Calculated properties

When a 4-layer stack of BN in Ab Bc Ab Bc stacking (sites lettered from the bottom, anions in capitals) is calculated with rev-vdW-DF2 (remark: not checked against measurements), the interlayer distance between the facing atomic planes of layers 1 and 2 from the bottom is 3.272 angstrom, the interlayer distance between the facing atomic planes of layers 2 and 3 from the bottom is 3.259 angstrom and the interlayer distance between the facing atomic planes of layers 3 and 4 from the bottom is 3.270 angstrom.
When a 3-layer stack of WSe2 in AbA BcB CbC stacking (sites lettered from the bottom, anions in capitals) is calculated with optB86b-vdW (remark: not checked against measurements), the interlayer distance between the facing atomic planes of layers 1 and 2 from the bottom is 3.197 angstrom and the interlayer distance between the facing atomic planes of layers 2 and 3 from the bottom is 3.186 angstrom.
We ran r²SCAN+rVV10 on AbA-BcB-AbA-stacked 3-layer WS2 (sites lettered from the bottom, anions in capitals) and found that its interlayer distance between the facing atomic planes of layers 1 and 2 from the bottom is 3.130 angstrom and its interlayer distance between the facing atomic planes of layers 2 and 3 from the bottom is 3.130 angstrom.